Simulation summary

tetragonal Sn3PbS8 (P422)
functional: r²SCAN
ΔEf: -0.3 eV per atom

orthorhombic CdZnTe2 (Pmm2), -1% equibiaxial strain in (001)
functional: evGW@r2SCAN
computed electronic band gap: 2.0 eV

MoSiSb (P4/nmm)
functional: HSE
computed electronic band gap: 0.0 eV

trigonal Al3N2P (P3m1)
functional: SevenNet-0 (machine-learned potential)
stiffness matrix element C44: 48.00 GPa
Poisson's ratio from the Hill-averaged bulk and shear moduli: 0.325
Vickers hardness (empirical model): 8.057 GPa
longitudinal sound velocity vl (polycrystalline): 8.334 km s⁻¹
polycrystalline transverse sound velocity: 4.247 km s⁻¹
θD from elastic constants: 601.1 K

MgCaZn3O5 (Imm2)
functional: HSE
cell volume per atom: 13 A^3/atom

tetragonal AgInSnO4 (I-4)
functional: GGA-PBEsol
stiffness matrix element C44: 13.40 GPa
Poisson's ratio from the Hill-averaged bulk and shear moduli: 0.432

monoclinic RbTlHgS2 (P2/c)
functional: r²SCAN
average distance from Rb to its 8 nearest neighbors: 3.633 angstrom

SnSi7 (R3), +4.5% biaxial strain in the (0001) plane
functional: optPBE-vdW
ΔE vs. the undeformed cell: 32.70 meV per atom
average in-plane stress (σxx + σyy)/2 (tensile > 0): 4.959 GPa

tetragonal AgGa3As2S2 (P-4m2)
functional: HSE
remark: without LO-TO splitting
highest optical phonon frequency at Γ: 340 cm^-1

orthorhombic PbGe5SiC (Pmm2)
functional: LDA
remark: doubtful: it includes the strain energy of another functional's geometry
ΔEf: 0.4 eV per atom

orthorhombic NaCaClBr2 (Cmcm)
functional: LDA
ΔEf: -2.3 eV per atom

hexagonal TaPtSi (P6_3mc)
functional: SCAN+rVV10
electronic density of states near the Fermi level (within about 0.2 eV): 0.583 states/eV per atom